Formula & Space group & System & observed & Theory & Remark & Result \\
\hline
gaseous Mn(allyl)⁺ & - & sextet, cation of: (allyl)manganese & - & ωB97M-V//ωB97X-D3(BJ) & the quartet is spin-contaminated, so the true gap may differ much & relative electronic energy of the quartet state (sextet = 0) 0.39 eV \\
monoclinic HfO₂(-111) hydroxylated to 2.3 bridged and 2.3 terminal OH groups/nm² & - & C atom (in C2H3O2; bonded to 2 O and C) of reacted acetic acid (split into C2H3O2 (on Hf) and H (on O)), coverage 0.76 per nm² & - & r²SCAN ΔSCF on r²SCAN+rVV10 geometries & not checked against measurements; other products may be lower & initial-state C 1s binding energy shift with respect to C bound to 2 O and another C in gaseous AcOH 0.66 eV \\
bcc W(110) with one adsorbed Cl atom per cell & - & 114 Å² surface cell & - & DFT-r2SCAN & - & mean W-Cl bond length between added atoms and substrate 2.55 Å \\
CH₃C on the (111) surface of iridium & - & - & - & rev-vdW-DF2 & - & shortest adsorbate-to-substrate C–Ir bond distance 2.02 Å; length of the C–C bond in the adsorbed state 1.49 Å; intramolecular C–H bond length of the adsorbed species 1.10 Å \\
slab of Si(110) whose top-layer atoms are each capped with one H & - & etch step (*Si)(*SiH)2Si(OH) + H2O(g) → (*Si)(*SiH)Si(OH)2 + *SiH2 (H2O breaking the Si-Si chain bond), 1.25 nm² cell & - & transition-state theory on r²SCAN+rVV10 & this method missed its lab check on barriers & log10 of the rate of passage through the TS in s⁻¹ per free site from the gas-phase reactant at 1 Torr and 25 °C -26.6; log10 of the rate of passage through the TS in s⁻¹ per free site from the gas-phase reactant at 1 Torr and 250 °C -14.3; log10 of the rate of passage through the TS in s⁻¹ per free site from the gas-phase reactant at 1 Torr and 600 °C -7.6; log10 of the rate constant in s⁻¹ for reaction from the adsorbed state at 25 °C -22.7; log10 of the rate constant in s⁻¹ for reaction from the adsorbed state at 250 °C -8.3; log10 of the rate constant in s⁻¹ for reaction from the adsorbed state at 600 °C -0.5 \\
γ-Ni₃Mo & - & with the a axis shorter than b & - & DFT-r2SCAN & not checked against measurements & open-sheet share of the Fermi surface area 100 % \\
amorphous In-Ga-Zn oxide (In:Ga:Zn = 1:1:4) & - & O atom (bonded to 1 In and 3 Zn; 3.63 Å from the defect) at interstitial H (charge -1; as H on metal; nearest metals Ga at 1.5 Å, In at 2.3 Å, Zn at 2.5 Å, Zn at 2.5 Å and Zn at 3.1 Å) & - & DFT-r2SCAN & not checked against measurements; a learned potential made the glass; usually not the lowest form at this charge; includes a lasting rearrangement of the glass; without the cell's charged background, about 0.2 eV higher per unit of positive charge; with the core hole its sign may differ & initial-state ΔBE(O 1s) vs. the O mean in the defect-free film 0.32 eV; O 1s binding energy shift in the initial-state approximation, relative to the same atom without the defect 0.07 eV \\
titanium disilicide (TiSi₂) & Fddd, no. 70 & vacancy-assisted Ag migration, on Si's site, paired with a vacancy of Si, axes a < b < c & - & PBEsol on r²SCAN geometries & the same calculation in r2SCAN missed its lab check & Ea for diffusion at constant cv 0.50 eV \\
gaseous benzaldehyde & - & O atom (bonded to C), isolated molecule & - & PBEsol ΔSCF on r²SCAN+rVV10 geometries & - & binding energy Eb of the oxygen 1s level with respect to the vacuum level on a scale anchored to one measured peak 537.50 eV; O 1s binding energy shift relative to O bonded to 2 H in gas-phase H₂O -2.40 eV \\
Si(nPr)Cl3 adsorbed on bare θ-TaN(0001), ending in Ta & - & coverage 1.12 per nm², intact & - & r²SCAN+rVV10 & the surface is metastable, as it has a lower form; at best metastable, as a reacted form is lower in r2SCAN+rVV10 & shortest Cl(adsorbate)-Ta(surface) bond length 2.67 Å; largest-magnitude change in Si-Cl bond length on adsorption (signed) 0.045 Å \\
zinc-blende-type Al₀.₈₃Sc₀.₁₇N alloyed with La at a cation fraction of 8.33% & - & stress-free, one quasi-random Al36Sc8La4N48 cell & - & r²SCAN+rVV10 & - & volume per cation site 23.43 Å3 \\
Mo(CH₂CHCH₂)₂* dissociation into Mo(CH₂CHCH₂)* and CH₂CHCH₂* on Mo(110) & - & - & - & harmonic transition-state theory on r²SCAN+rVV10//rev-vdW-DF2 & the same calculation in rev-vdW-DF2 missed its lab check on barriers & log10(kf/s⁻¹) at 200 °C 1.1; log10(kf/s⁻¹) at 300 °C 3.3; log10(kf/s⁻¹) at 400 °C 4.8; log10 of the reverse reaction rate per site in s⁻¹ at unit coverages and 300 °C 6.4 \\
Ni2Si & Pnma & (102) surface, outer planes as cut: Ni2/Ni2/Ni/Ni at depths of 0.0/0.3/0.8/1.2 Å, axes: 5.0 × 3.7 × 7.0 Å & Ni2Si (Pnma): work function 4.94 eV & RPBE//rev-vdW-DF2 & not checked against measurements & work function Φ 4.62 eV \\
vanadium disilicide (VSi₂) & P6₂22, no. 180 & (11-22) surface plane, outer planes as cut: VSi2/Si/VSi/VSi2 at depths of 0.0/1.2/1.3/1.6 Å & - & optB88-vdW//rev-vdW-DF2 & not checked against measurements & surface energy 2.31 J m-2 \\
non-crystalline In–Ga–Zn oxide with [In]:[Ga]:[Zn] = 1:3:6 & - & O atom (of a hydroxyl; neighbours Zn at 1.97 Å (which has 4 O), In at 2.15 Å (5 O); H at 0.970 Å; 0.97 Å from the defect) at interstitial H (charge +1; as a hydroxyl; nearest metals Zn at 2.5 Å, In at 2.5 Å, Zn at 2.8 Å, In at 2.8 Å and Zn at 2.8 Å), 1 eV broadening, energy scale calibrated to ZnO's measured peak & - & LAK with a full core hole on r²SCAN geometries & not checked against measurements; a learned potential made the glass & O K-edge XAS peak cross-section (1st of 2 peaks) 0.84 Mb; O K-edge XAS intensity at the top of peak 2 of 2 (as a cross section) 1.50 Mb \\
amorphous In-Ga-Zn oxide (In:Ga:Zn = 5:1:3) & - & O atom (bonded to 3 In and 1 Ga at 1.88 to 2.23 Å), defect-free, quenched sample 3 & - & DFT-r2SCAN & such values missed their lab check; a learned potential made the glass & oxygen-17 quadrupolar coupling C_Q -2.33 MHz; ηQ 0.45 \\
single Cu adatom at an Sn-substituted B-type step of Cu(111), with every second edge atom replaced by Sn & - & - & - & transition-state theory on RPBE with r²SCAN+rVV10's prefactor & the same calculation in r2SCAN+rVV10 missed its lab check on barriers; the adatom is metastable, as it's lower once it enters or rearranges the surface; the added element's arrangement is assumed & k_hop,down per path (T = 25 °C) 7800 s⁻¹; k_hop,down per path (T = 100 °C) 410000 s⁻¹; k_hop,down per path (T = 250 °C) 3.7e+07 s⁻¹; k_hop,down per path (T = 400 °C) 4.5e+08 s⁻¹ \\
an isolated pair of neutral Ca and Mo atoms & - & lowest electronic state found, relative to the separate atoms & - & scalar-relativistic Hartree-Fock & not checked against measurements & energy relative to the separated atoms at R = 2 Å 5.263 eV; energy relative to the separated atoms at R = 2.2 Å 3.314 eV; energy relative to the separated atoms at R = 2.4 Å 2.029 eV; energy relative to the separated atoms at R = 2.6 Å 1.184 eV; energy relative to the separated atoms at R = 2.8 Å 0.636 eV \\
Si–O bond cleavage in Si(OSiH₃)(OH)₂-OH (a cluster model of SiO₂) by F⁻ in aqueous solution & - & 3 further explicit waters, etchant at 1 mol/L, associative path & - & ωB97M-V/SMD//B3LYP-D4 & this method missed its lab check; the change with temperature is unreliable & Gibbs energy of activation at 80 °C taken as the largest increase from the reactants or any preceding minimum 91.6 kJ mol⁻¹; log10 k (Eyring, per bond, k in s⁻¹, 80 °C, 1 M etchant) -0.7 \\
splitting of Si₃H₈* into SiH₃SiH₂* and SiH₃* on the silicon-terminated (10-12) face of TaSi₂ already carrying 9.2 adsorbed chlorine atoms per square nanometer & - & 1.53 nm² cell & - & r²SCAN+rVV10//rev-vdW-DF2 & not checked against measurements; the surface itself rearranges; it may split as it lands; the layer rearranges into a higher form than its reference, and a lower one may exist; may include a further rebuilding of the surface; the layer is metastable & reaction energy relative to isolated adsorbed species, without coadsorbate interactions 1.44 eV \\
an adlayer of TiCp on Al-terminated Al3Ti(110) & - & 1.87 nm² cell & - & rev-vdW-DF2 & not checked against measurements; at best metastable in rev-vdW-DF2; a forced packing, past saturation & mean energy of formation per adsorbate from Ti(s), CH₄(g) and H₂(g) at 4.8 per nm² 5.02 eV \\
Y-doped tetragonal (P42/nmc) ZrO₂ with Y on 6.25% of cation sites and compensating vacancies on 1.56% of O sites & - & clamped to the polar phase's (001) plane at +2% biaxial strain, in its own lowest orientation, one quasi-random Zr30Y2O63 cell & - & DFT-r2SCAN & the same calculation in r2SCAN+rVV10 missed its lab check; the tetragonal cell is distorted, and is tetragonal only on average & mean static dielectric constant at fixed strain 32.6; zero-frequency out-of-plane permittivity, strain-clamped, with in-plane fourfold axis 32.5; lowest principal static dielectric constant at constant strain 18.5; intermediate principal value of the clamped static dielectric tensor 31.5; maximum principal value of the clamped static dielectric tensor (constant strain) 47.9 \\
the gas-phase reaction Fe(C5Me5)2 → Fe(C5Me5) + C5Me5 & - & - & - & a collision-limit estimate on ωB97M(2)//PBE0-D3(BJ) & not checked against measurements; the functionals disagree widely; far from the other functionals & log10 of the upper limit to the high-pressure-limit rate constant (s⁻¹) at 200 °C -47.8; log10 of the upper limit to the high-pressure-limit rate constant (s⁻¹) at 300 °C -35.3; log10 of the upper limit to the high-pressure-limit rate constant (s⁻¹) at 400 °C -26.5 \\
CHCCHCO adsorbed on Co(0001) & - & - & - & detailed balance with unit sticking on optB88-vdW//rev-vdW-DF2 & the same calculation in rev-vdW-DF2 missed its lab check on binding energies & log10(kd/s⁻¹) for desorption at 200 °C -19.3; log10(kd/s⁻¹) for desorption at 300 °C -12.5; log10(kd/s⁻¹) for desorption at 400 °C -7.7 \\
amorphous indium zinc oxide with an atomic In:Zn ratio of 1:5 & - & interstitial H (charge 0; as H on metal; nearest metals Zn at 1.7 Å, Zn at 1.7 Å, Zn at 2.5 Å, Zn at 2.9 Å and Zn at 3.0 Å) & - & HSE06 on r²SCAN geometries & not checked against measurements; a learned potential made the glass; the structure isn't a minimum in HSE06; this form is never the stable one in HSE06 & square root of the second central moment of the full EPR spectrum due to In, Ga and H hyperfine interactions 12.7 mT; standard deviation of the full EPR spectrum due to In, Ga and H hyperfine splittings excluding the largest-contributing nucleus 2.5 mT; spin participation ratio (as a fraction of a cell of about 150 atoms) 0.055 \\
CH₃C(C)CHC(CH₂)CH₂ on the (10-15) surface of ruthenium & - & - & - & rev-vdW-DF2 & - & Bader net charge Q_ads -0.89 e; ΔΦ upon adsorption (1 adsorbate per 1.35 nm²) -0.53 eV; highest harmonic wavenumber of the adsorbate 3118 cm-1 \\
CH₃CO* → CH₂CO* + H* step on the Si-terminated IrSi(011) slab (axes b < a < c) & - & - & - & rev-vdW-DF2 & this method missed its lab check & intrinsic activation energy of the surface step, from the adsorbed reactant 1.09 eV \\
alpha-GeTe & R3m & Ru on Ge's site & - & r²SCAN+rVV10 with HSE06 band edges & this method missed its lab check on levels & zero-phonon line for electron capture in charge state -2 0.44 eV; reorganisation energy λ for electron capture by a centre of charge -2 0.07 eV; 300 K emission peak width (FWHM) for capture of a CBM electron by the -2 charge state 0.14 eV \\
non-crystalline In–Ga–Zn oxide with [In]:[Ga]:[Zn] = 1:1:2 & - & O atom (bonded to 1 In and 3 Zn at 1.87 to 2.26 Å), defect-free, quenched sample 1 & - & LAK on r²SCAN geometries & such values missed their lab check; a learned potential made the glass & oxygen-17 quadrupolar coupling C_Q 1.41 MHz \\
amorphous SiO₂ with 4.1 OH per 100 Å² of surface & - & reaction O-H* + HfI4 → O-HfI3* + HI at a full inhibitor layer of acetic acid (bound by AcOH + OH* → C2H3O2* + H2O; 3.4 per nm²), less one molecule per cell,, 1.45 nm² cell, gas at 10 Pa & - & transition-state theory on optB88-vdW//r²SCAN+rVV10 & not checked against measurements; an unconfirmed saddle; one patch of a glass that a learned potential made; the slab has a lower form; with estimated vibrations & Arrhenius parameter Ea for the rate constant from the adsorbed state at 250 °C 0.46 eV; lg(k/s⁻¹) for the reaction starting from the adsorbed state, 250 °C 8.7; log10 of the reverse rate constant in s⁻¹ at 250 °C 8.9; log10 of the reaction probability per surface collision at 250 °C 0.0 \\
Si2ON2 & Cmc21 & H on N's site & - & DFT-HSE06 & - & maximum stable charge state, q_max 2 e; lowest stable charge state q -2 e \\
β-silicon nitride & P6₃/m, no. 176 & C in an interstitial position, charge +3, Cs symmetry, local vibrational mode: the 3rd highest of 3, in a phonon gap & - & DFT-r2SCAN & its lab check passed, but had no case like this; may lie within the host's longitudinal optical band & Δω_harm (¹²C→¹³C at defect C) -3.3 cm-1 \\